Relaxed structures from a DFT study of N substituting for O at the (-111) twin boundary in monoclinic HfO2

They can include metastable forms and reference structures, such as a clean host or a free molecule. Learned potentials proposed many of the starting structures, and made any amorphous part.

A periodic cell (Hf120NO239, charge -1), relaxed in r2SCAN:
360
Lattice="10.2331 -6.5272 0 9.9524 6.5272 0 3.0351 1.2752 31.4417" pbc="T T T"
O 1.637 0.698 0.043
O 8.365 0.699 0.042
O 15.094 0.699 0.042
O 10.003 -2.741 0.27
O 6.501 3.787 0.269
O 13.228 3.787 0.269
Hf 9.935 -4.95 0.522
O 6.256 -0.583 0.468
O 12.986 -0.583 0.47
Hf 6.431 1.578 0.52
Hf 13.16 1.577 0.521
O 9.48 5.944 0.47
Hf 8.265 -1.39 0.732
Hf 14.994 -1.39 0.733
Hf 11.489 5.137 0.733
Hf 5.053 -2.08 1.134
Hf 11.782 -2.081 1.131
Hf 8.276 4.447 1.135
O 6.974 -2.948 1.235
O 13.704 -2.949 1.236
Hf 3.253 1.536 1.246
Hf 9.982 1.536 1.246
Hf 16.71 1.536 1.247
O 10.198 3.579 1.236
O 3.466 -0.625 1.581
O 10.195 -0.625 1.58
O 16.923 -0.625 1.582
O 11.501 -4.098 1.831
O 7.996 2.429 1.831
O 14.725 2.429 1.832
O 8.719 -4.911 2.149
O 5.216 1.615 2.148
O 11.944 1.617 2.148
O 7.989 -0.939 2.791
O 14.719 -0.938 2.793
O 11.213 5.588 2.793
O 5.211 -1.773 3.175
O 11.939 -1.774 3.173
O 8.434 4.754 3.176
O 3.017 1.327 3.418
O 9.745 1.327 3.417
O 16.473 1.327 3.419
Hf 3.196 -0.86 3.706
Hf 9.926 -0.86 3.703
Hf 16.655 -0.86 3.707
O 9.767 -2.9 3.824
O 6.263 3.627 3.823
O 12.992 3.628 3.825
Hf 11.717 -3.816 3.976
Hf 8.213 2.711 3.977
Hf 14.942 2.711 3.978
Hf 8.474 -4.459 4.15
Hf 4.97 2.068 4.147
Hf 11.698 2.068 4.147
O 10.421 -5.345 4.319
O 6.917 1.182 4.32
O 13.646 1.182 4.321
Hf 6.731 -0.852 4.401
Hf 13.459 -0.851 4.401
Hf 9.953 5.677 4.405
O 6.961 -3.042 4.713
O 13.689 -3.042 4.711
O 10.185 3.485 4.712
O 4.739 0.042 4.91
O 11.468 0.042 4.907
O 18.195 0.043 4.912
O 8.653 -0.75 5.294
O 15.382 -0.75 5.297
O 11.877 5.78 5.297
O 11.508 -3.359 5.964
O 8.004 3.171 5.964
O 14.733 3.169 5.967
O 8.705 -4.181 6.335
O 5.202 2.344 6.332
O 11.932 2.346 6.334
O 6.481 -1.075 6.55
O 13.21 -1.074 6.55
O 9.705 5.453 6.552
Hf 6.717 -3.268 6.866
Hf 13.448 -3.268 6.86
Hf 9.943 3.259 6.861
O 3.025 1.224 6.974
O 9.752 1.224 6.965
O 16.481 1.223 6.97
Hf 4.973 0.332 7.109
Hf 11.703 0.334 7.109
Hf 18.427 0.335 7.119
Hf 1.726 -0.329 7.305
Hf 8.455 -0.328 7.3
Hf 15.183 -0.33 7.305
O 3.675 -1.22 7.427
O 10.403 -1.22 7.425
O 17.133 -1.222 7.431
Hf 10.212 -3.254 7.549
Hf 6.708 3.27 7.549
Hf 13.438 3.272 7.552
O 10.45 -5.447 7.855
O 6.946 1.079 7.852
O 13.681 1.08 7.855
O 8.228 -2.343 8.067
O 14.957 -2.346 8.063
O 11.453 4.184 8.066
O 12.152 -3.159 8.434
O 8.648 3.36 8.436
O 15.376 3.363 8.444
O 4.777 0.75 9.108
O 11.502 0.758 9.097
O 18.222 0.76 9.113
O 1.964 -0.04 9.49
O 8.689 -0.042 9.484
O 15.424 -0.045 9.49
O 9.975 -3.48 9.69
O 6.471 3.049 9.692
O 13.193 3.046 9.69
Hf 6.695 0.846 10.011
Hf 13.44 0.863 10.015
Hf 20.148 0.857 10.007
O 6.511 -1.184 10.093
O 13.246 -1.176 10.085
O 9.735 5.35 10.074
Hf 8.457 -2.063 10.265
Hf 15.19 -2.066 10.265
Hf 11.683 4.463 10.262
Hf 11.948 -2.704 10.431
Hf 8.438 3.824 10.432
Hf 15.165 3.798 10.452
O 13.896 -3.628 10.566
O 10.387 2.905 10.574
O 17.127 2.905 10.582
Hf 3.506 0.862 10.707
Hf 10.229 0.863 10.691
Hf 16.936 0.872 10.727
O 10.414 -1.323 10.984
O 17.146 -1.315 10.99
O 13.641 5.202 10.983
O 11.727 -4.753 11.227
O 8.218 1.773 11.226
O 14.947 1.778 11.231
O 5.445 0.947 11.618
O 12.148 0.944 11.585
O 18.893 0.944 11.61
O 11.437 4.925 12.249
O 8.219 -1.586 12.252
O 14.958 -1.642 12.254
O 12.17 -2.423 12.562
O 8.662 4.097 12.566
O 15.38 4.099 12.591
O 3.245 0.627 12.824
O 9.962 0.625 12.819
O 16.689 0.632 12.848
O 13.166 2.956 13.139
O 9.977 -3.57 13.162
Hf 10.177 -1.533 13.163
Hf 16.913 -1.524 13.165
O 6.465 2.954 13.187
Hf 13.402 4.994 13.154
Hf 11.897 -4.444 13.27
Hf 8.38 2.08 13.268
Hf 15.102 2.107 13.402
Hf 11.897 1.383 13.643
Hf 5.173 1.408 13.698
Hf 18.64 1.395 13.659
O 13.856 0.539 13.815
Hf 6.995 -1.58 13.876
Hf 13.728 -1.566 13.873
O 20.651 0.587 13.923
Hf 10.23 4.95 13.885
O 7.177 0.592 13.958
O 13.672 -3.783 14.129
O 10.151 2.744 14.133
O 17 2.784 14.068
O 5.062 -0.716 14.396
O 11.777 -0.713 14.365
O 18.543 -0.698 14.358
O 8.893 -1.34 14.737
O 15.638 -1.296 14.717
O 12.142 5.208 14.714
O 12.055 2.205 15.506
O 18.809 2.213 15.533
O 14.844 2.765 15.455
O 5.324 2.228 15.551
O 11.587 -3.279 15.759
O 8.103 3.274 15.784
O 6.86 -1.953 16.062
O 13.687 -1.916 16.055
O 10.204 4.588 16.068
O 10.263 0.345 16.198
O 3.523 0.39 16.19
O 17.003 0.355 16.184
Hf 16.874 2.399 16.318
Hf 13.613 -4.061 16.363
Hf 10.118 2.43 16.35
Hf 11.73 -1.137 16.523
Hf 18.481 -1.137 16.533
Hf 5.043 -0.971 16.572
Hf 8.44 -0.544 16.733
Hf 15.175 -0.532 16.743
Hf 11.668 5.979 16.731
O 13.176 0.319 16.935
O 19.929 0.318 16.912
Hf 10.166 -4.144 17.03
O 6.451 0.36 16.981
Hf 13.4 2.353 16.975
Hf 6.667 2.441 17.071
O 13.183 4.546 17.239
O 9.87 -1.954 17.312
O 16.612 -1.924 17.303
O 8.583 1.483 17.523
O 12.072 -5.028 17.555
O 15.32 1.517 17.581
O 11.367 2.531 17.927
O 18.081 2.524 17.945
O 4.559 2.573 17.957
O 12.081 -1.716 18.488
O 8.606 4.848 18.492
O 15.326 4.817 18.492
O 11.405 5.646 18.841
O 8.143 -0.851 18.862
O 14.875 -0.858 18.87
O 10.354 -3.936 19.177
N 6.829 2.598 19.192
O 13.575 2.582 19.152
Hf 10.121 -1.735 19.449
Hf 13.37 4.761 19.426
Hf 16.852 -1.82 19.462
O 3.624 0.291 19.465
O 10.351 0.297 19.48
O 17.065 0.305 19.501
Hf 11.898 -5.345 19.688
Hf 8.317 1.214 19.678
Hf 15.108 1.173 19.695
Hf 18.322 1.846 19.878
Hf 4.913 1.883 19.886
Hf 11.598 1.854 19.869
O 13.137 -3.797 20.109
Hf 6.642 -1.761 20.111
Hf 13.355 -1.763 20.105
O 9.661 2.729 20.087
O 16.374 2.724 20.112
Hf 9.864 4.761 20.097
O 13.128 0.42 20.43
O 19.874 0.418 20.417
O 6.376 0.37 20.459
O 8.614 -2.64 20.661
O 15.306 -2.616 20.699
O 11.851 3.883 20.657
O 11.415 -1.811 21.019
O 18.164 -1.8 21.029
O 14.639 4.688 21.012
O 8.572 0.717 21.685
O 15.308 0.691 21.694
O 11.816 7.214 21.681
O 18.113 1.549 22.06
O 4.653 1.561 22.07
O 11.378 1.554 22.056
O 6.868 -1.558 22.285
O 13.581 -1.543 22.289
O 10.104 4.979 22.274
Hf 6.63 0.644 22.57
Hf 13.357 0.638 22.571
Hf 20.095 0.634 22.562
O 10.336 -3.85 22.661
O 6.822 2.687 22.679
O 13.557 2.678 22.667
Hf 8.377 -2.958 22.832
Hf 15.096 -2.948 22.843
Hf 11.603 3.573 22.828
Hf 11.624 -2.298 23.001
Hf 8.123 4.228 22.999
Hf 14.852 4.223 22.997
O 9.671 -1.41 23.188
O 16.402 -1.409 23.207
O 12.902 5.115 23.193
Hf 3.144 0.632 23.266
Hf 9.859 0.636 23.259
Hf 16.596 0.631 23.268
O 13.134 -3.707 23.582
O 9.633 2.823 23.577
O 16.361 2.814 23.58
O 5.124 -0.287 23.792
O 11.845 -0.28 23.795
O 18.587 -0.285 23.792
O 7.921 0.572 24.168
O 14.647 0.577 24.169
O 21.38 0.574 24.162
O 15.305 -3.43 24.842
O 11.804 3.097 24.831
O 18.533 3.097 24.832
O 11.389 -2.609 25.193
O 7.889 3.917 25.197
O 14.617 3.915 25.192
O 3.377 0.853 25.426
O 10.103 0.856 25.425
O 16.835 0.852 25.427
Hf 13.368 -3.49 25.739
Hf 9.865 3.035 25.734
Hf 16.594 3.034 25.735
O 6.857 -1.455 25.763
O 13.583 -1.453 25.76
O 10.082 5.073 25.761
Hf 11.621 -0.585 25.952
Hf 18.354 -0.588 25.952
Hf 14.849 5.939 25.952
Hf 8.134 0.095 26.145
Hf 14.862 0.094 26.145
Hf 11.358 6.622 26.142
O 6.165 0.972 26.342
O 12.892 0.972 26.343
O 19.623 0.972 26.338
Hf 9.873 -3.506 26.394
Hf 6.369 3.022 26.397
Hf 13.097 3.021 26.392
O 9.649 -1.318 26.672
O 16.378 -1.319 26.673
O 12.874 5.207 26.67
O 11.848 -4.404 26.976
O 8.344 2.123 26.978
O 15.073 2.122 26.975
O 14.64 -3.55 27.358
O 11.137 2.975 27.352
O 17.866 2.974 27.353
O 11.87 -1.255 27.896
O 18.599 -1.253 27.897
O 15.094 5.273 27.897
O 7.922 -0.225 28.294
O 14.65 -0.225 28.294
O 11.147 6.303 28.292
O 10.115 -3.297 28.532
O 6.61 3.231 28.534
O 13.339 3.23 28.531
Hf 9.834 -1.114 28.828
Hf 16.563 -1.113 28.83
Hf 13.059 5.413 28.828
O 3.313 0.954 28.922
O 10.042 0.954 28.92
O 16.77 0.954 28.922
Hf 8.051 1.815 29.109
Hf 14.779 1.815 29.108
Hf 21.508 1.815 29.108
Hf 4.749 2.408 29.323
Hf 11.478 2.409 29.32
Hf 18.206 2.409 29.321
Hf 13.099 -1.156 29.488
Hf 9.596 5.371 29.488
Hf 16.323 5.37 29.489
O 6.22 0.916 29.645
O 12.948 0.916 29.645
O 19.678 0.916 29.644
O 13.027 -3.315 29.778
O 9.522 3.212 29.777
O 16.251 3.212 29.777
O 8.399 -1.962 30.095
O 15.127 -1.958 30.1
O 11.623 4.565 30.093
O 11.151 -0.955 30.318
O 17.881 -0.954 30.318
O 14.375 5.572 30.318
O 7.557 2.602 31.124
O 14.286 2.601 31.123
O 21.014 2.601 31.124

A periodic cell (Hf120NO239, charge -1), relaxed in r2SCAN:
360
Lattice="10.2331 -6.5272 0 9.9524 6.5272 0 3.0351 1.2752 31.4417" pbc="T T T"
O 1.599 0.696 0.069
O 8.328 0.696 0.069
O 15.057 0.696 0.069
O 9.968 -2.742 0.295
O 6.466 3.786 0.294
O 13.194 3.785 0.294
O 6.218 -0.586 0.498
O 12.948 -0.586 0.499
Hf 6.393 1.575 0.549
Hf 13.122 1.576 0.549
O 9.443 5.941 0.499
Hf 9.897 -4.952 0.55
Hf 8.227 -1.392 0.76
Hf 14.956 -1.392 0.762
Hf 11.451 5.135 0.761
Hf 5.015 -2.082 1.166
Hf 11.743 -2.083 1.164
Hf 8.238 4.446 1.167
O 6.935 -2.951 1.26
O 13.665 -2.951 1.261
Hf 3.215 1.533 1.275
Hf 9.944 1.533 1.275
Hf 16.672 1.533 1.276
O 10.159 3.576 1.26
O 3.427 -0.628 1.61
O 10.157 -0.627 1.609
O 16.885 -0.627 1.611
O 11.464 -4.101 1.858
O 7.959 2.427 1.859
O 14.688 2.426 1.86
O 8.682 -4.912 2.176
O 5.178 1.614 2.175
O 11.906 1.616 2.176
O 7.951 -0.944 2.82
O 14.68 -0.943 2.822
O 11.174 5.582 2.822
O 5.172 -1.777 3.205
O 11.901 -1.778 3.203
O 8.396 4.75 3.206
O 2.978 1.324 3.446
O 9.707 1.324 3.446
O 16.436 1.324 3.447
Hf 3.157 -0.864 3.736
Hf 9.887 -0.864 3.735
Hf 16.615 -0.863 3.738
O 9.729 -2.903 3.855
O 6.225 3.624 3.854
O 12.954 3.624 3.856
Hf 11.679 -3.82 4.007
Hf 8.174 2.706 4.008
Hf 14.903 2.707 4.01
Hf 8.435 -4.464 4.181
Hf 4.931 2.064 4.177
Hf 11.66 2.064 4.179
O 10.383 -5.349 4.347
O 6.879 1.177 4.347
O 13.608 1.178 4.348
Hf 6.693 -0.856 4.432
Hf 13.421 -0.855 4.433
Hf 9.915 5.673 4.436
O 6.922 -3.046 4.743
O 13.651 -3.046 4.741
O 10.147 3.481 4.742
O 4.7 0.038 4.938
O 11.43 0.038 4.936
O 18.157 0.038 4.94
O 8.615 -0.752 5.324
O 15.343 -0.752 5.327
O 11.838 5.778 5.326
O 11.47 -3.366 5.994
O 7.966 3.164 5.994
O 14.695 3.162 5.997
O 8.667 -4.187 6.365
O 5.164 2.338 6.361
O 11.894 2.34 6.364
O 6.443 -1.08 6.579
O 13.172 -1.079 6.58
O 9.667 5.448 6.582
Hf 6.679 -3.274 6.898
Hf 13.409 -3.274 6.892
Hf 9.905 3.254 6.893
O 2.987 1.218 7.004
O 9.715 1.218 6.997
O 16.443 1.217 7.002
Hf 4.935 0.327 7.141
Hf 11.665 0.329 7.144
Hf 18.388 0.33 7.152
Hf 8.417 -0.334 7.333
Hf 15.144 -0.335 7.338
Hf 11.64 6.193 7.336
O 3.636 -1.226 7.455
O 10.365 -1.226 7.454
O 17.094 -1.228 7.459
Hf 10.174 -3.26 7.581
Hf 6.67 3.265 7.581
Hf 13.4 3.266 7.585
O 10.412 -5.453 7.886
O 6.909 1.073 7.883
O 13.642 1.074 7.887
O 14.919 -2.352 8.095
O 8.19 -2.349 8.097
O 11.414 4.178 8.097
O 12.114 -3.165 8.466
O 8.609 3.357 8.468
O 15.337 3.358 8.475
O 4.739 0.744 9.137
O 11.463 0.751 9.13
O 18.184 0.752 9.145
O 15.386 -0.052 9.521
O 1.925 -0.048 9.52
O 8.651 -0.048 9.516
O 9.936 -3.486 9.721
O 6.433 3.042 9.723
O 13.154 3.04 9.722
Hf 6.659 0.839 10.042
Hf 20.11 0.85 10.039
O 6.473 -1.191 10.121
O 13.208 -1.184 10.117
Hf 13.398 0.855 10.05
O 9.696 5.344 10.108
Hf 8.418 -2.069 10.298
Hf 15.153 -2.072 10.299
Hf 11.642 4.456 10.297
Hf 11.909 -2.712 10.467
Hf 8.399 3.816 10.466
Hf 15.127 3.792 10.486
O 13.86 -3.636 10.6
O 10.347 2.899 10.606
O 17.088 2.898 10.613
Hf 3.465 0.854 10.736
Hf 10.19 0.857 10.729
Hf 16.897 0.865 10.759
O 10.376 -1.33 11.017
O 17.109 -1.322 11.024
O 13.6 5.195 11.015
O 11.688 -4.761 11.259
O 8.179 1.768 11.262
O 14.909 1.771 11.262
O 5.405 0.928 11.644
O 12.109 0.936 11.619
O 18.856 0.941 11.641
O 8.178 -1.594 12.282
O 14.922 -1.64 12.287
O 11.395 4.917 12.284
O 12.14 -2.434 12.593
O 8.622 4.095 12.602
O 15.341 4.093 12.622
O 3.205 0.621 12.853
O 9.921 0.621 12.854
O 16.65 0.627 12.879
O 9.943 -3.575 13.193
Hf 10.135 -1.536 13.198
Hf 16.878 -1.533 13.202
O 6.416 2.947 13.19
O 13.127 2.948 13.17
Hf 13.362 4.984 13.185
Hf 11.86 -4.45 13.308
Hf 8.338 2.082 13.312
Hf 15.064 2.101 13.432
Hf 5.131 1.399 13.712
Hf 11.855 1.377 13.687
Hf 18.603 1.395 13.687
Hf 6.961 -1.58 13.915
Hf 13.692 -1.573 13.902
O 13.824 0.531 13.852
Hf 10.187 4.935 13.922
O 7.134 0.591 13.997
O 20.618 0.582 13.964
O 16.961 2.78 14.104
O 13.64 -3.792 14.167
O 10.113 2.735 14.169
O 5.019 -0.72 14.422
O 11.748 -0.728 14.391
O 18.507 -0.682 14.383
O 12.099 5.193 14.75
O 8.856 -1.333 14.763
O 15.605 -1.303 14.757
O 12.031 2.188 15.536
O 14.806 2.767 15.489
O 5.301 2.212 15.568
O 18.769 2.213 15.566
O 8.008 3.339 15.722
O 11.558 -3.298 15.778
O 6.815 -1.947 16.095
O 13.659 -1.929 16.093
O 10.151 4.582 16.11
O 10.27 0.326 16.225
O 3.469 0.389 16.208
O 16.96 0.356 16.219
Hf 16.834 2.411 16.348
Hf 13.588 -4.071 16.391
Hf 10.047 2.407 16.403
Hf 11.695 -1.142 16.549
Hf 18.433 -1.134 16.546
Hf 4.993 -0.982 16.595
Hf 8.401 -0.502 16.784
Hf 15.134 -0.531 16.767
Hf 11.619 5.974 16.753
O 13.154 0.31 16.971
O 19.888 0.318 16.951
Hf 13.355 2.351 16.998
Hf 10.13 -4.139 17.054
O 6.338 0.359 17.061
Hf 6.657 2.44 17.052
O 9.85 -1.956 17.348
O 13.131 4.548 17.278
O 16.573 -1.929 17.362
N 8.514 1.504 17.535
O 12.039 -5.023 17.596
O 15.286 1.525 17.619
O 11.342 2.52 17.964
O 18.044 2.521 17.981
O 4.565 2.564 17.991
O 12.055 -1.713 18.528
O 8.541 4.84 18.529
O 15.274 4.798 18.527
O 8.116 -0.88 18.901
O 14.843 -0.839 18.912
O 11.359 5.649 18.877
O 10.317 -3.935 19.212
O 6.787 2.634 19.23
O 13.537 2.59 19.197
Hf 10.09 -1.743 19.476
Hf 16.811 -1.735 19.49
O 3.576 0.293 19.503
O 10.31 0.292 19.541
Hf 13.325 4.755 19.454
O 17.026 0.31 19.551
Hf 8.323 1.204 19.629
Hf 11.841 -5.352 19.714
Hf 15.055 1.193 19.725
Hf 4.834 1.866 19.904
Hf 11.563 1.859 19.899
Hf 18.294 1.865 19.912
O 13.104 -3.807 20.137
Hf 6.6 -1.758 20.13
Hf 13.322 -1.762 20.134
O 9.613 2.73 20.116
O 16.338 2.731 20.145
Hf 9.822 4.759 20.125
O 6.354 0.422 20.428
O 19.826 0.417 20.445
O 13.087 0.422 20.459
O 8.582 -2.648 20.696
O 15.291 -2.634 20.699
O 11.806 3.881 20.686
O 14.599 4.713 21.04
O 11.387 -1.821 21.05
O 18.119 -1.812 21.051
O 8.54 0.691 21.7
O 15.271 0.693 21.72
O 11.774 7.212 21.708
O 18.075 1.549 22.091
O 4.615 1.555 22.081
O 11.343 1.556 22.088
O 6.829 -1.55 22.295
O 13.558 -1.547 22.309
O 10.06 4.977 22.298
Hf 6.609 0.644 22.575
Hf 13.321 0.639 22.6
Hf 20.057 0.634 22.594
O 10.298 -3.851 22.689
O 6.789 2.686 22.688
O 13.522 2.681 22.686
Hf 8.34 -2.956 22.861
Hf 15.066 -2.953 22.863
Hf 11.565 3.571 22.858
Hf 11.591 -2.302 23.029
Hf 8.089 4.225 23.029
Hf 14.816 4.229 23.022
O 9.636 -1.416 23.223
O 16.366 -1.41 23.224
O 12.863 5.115 23.222
Hf 3.109 0.63 23.291
Hf 9.816 0.632 23.272
Hf 16.559 0.632 23.295
O 13.101 -3.71 23.604
O 9.595 2.822 23.602
O 16.325 2.821 23.603
O 5.091 -0.283 23.811
O 11.813 -0.286 23.816
O 18.549 -0.288 23.819
O 7.879 0.578 24.186
O 14.611 0.579 24.195
O 21.344 0.573 24.189
O 15.272 -3.432 24.86
O 11.769 3.094 24.856
O 18.497 3.091 24.859
O 11.356 -2.613 25.219
O 7.851 3.915 25.219
O 14.581 3.916 25.216
O 3.342 0.851 25.449
O 10.065 0.852 25.447
O 16.798 0.851 25.451
Hf 13.334 -3.493 25.764
O 6.822 -1.456 25.781
O 13.548 -1.455 25.784
Hf 9.83 3.03 25.76
Hf 16.558 3.034 25.762
O 10.045 5.07 25.785
Hf 11.584 -0.586 25.975
Hf 18.318 -0.591 25.98
Hf 14.814 5.938 25.975
Hf 8.098 0.095 26.166
Hf 14.825 0.092 26.172
Hf 11.322 6.619 26.17
Hf 9.838 -3.509 26.42
O 6.129 0.971 26.364
O 12.856 0.97 26.366
O 19.587 0.969 26.365
Hf 6.333 3.019 26.421
Hf 13.062 3.019 26.418
O 9.613 -1.321 26.694
O 16.342 -1.321 26.698
O 12.839 5.206 26.695
O 11.813 -4.407 27
O 8.308 2.122 27
O 15.036 2.122 27
O 14.605 -3.554 27.379
O 11.102 2.972 27.377
O 17.83 2.973 27.378
O 11.834 -1.255 27.92
O 18.563 -1.256 27.923
O 15.059 5.272 27.92
O 7.886 -0.225 28.315
O 14.614 -0.226 28.319
O 11.11 6.301 28.317
O 10.079 -3.299 28.556
O 6.574 3.228 28.558
O 13.304 3.228 28.556
Hf 9.798 -1.115 28.852
Hf 16.527 -1.115 28.856
O 3.276 0.953 28.948
O 10.004 0.953 28.947
O 16.733 0.953 28.947
Hf 13.023 5.412 28.853
Hf 8.014 1.813 29.135
Hf 14.742 1.814 29.136
Hf 21.471 1.813 29.135
Hf 4.712 2.407 29.35
Hf 11.441 2.408 29.348
Hf 18.169 2.408 29.349
Hf 13.061 -1.158 29.514
Hf 9.56 5.369 29.516
Hf 16.288 5.369 29.514
O 6.184 0.914 29.669
O 12.911 0.915 29.67
O 19.641 0.915 29.669
O 12.989 -3.317 29.803
O 9.484 3.21 29.803
O 16.213 3.21 29.803
O 8.361 -1.966 30.113
O 15.09 -1.965 30.118
O 11.586 4.56 30.113
O 11.114 -0.957 30.343
O 17.844 -0.956 30.345
O 14.34 5.57 30.343
O 7.52 2.598 31.151
O 14.248 2.598 31.151
O 20.977 2.598 31.151
